Simulation summary

* AlCr3Zn2Se8 [R-3m, No. 166]: r²SCAN volume 20.9 Å³/atom
* Sn3Ge2Si7 [P3m1, No. 156], P_{Si} (site 7 of 7), 1/21 substitution: LDA (remark: doubtful: it includes the strain energy of another functional's geometry) substitution energy -0.01 eV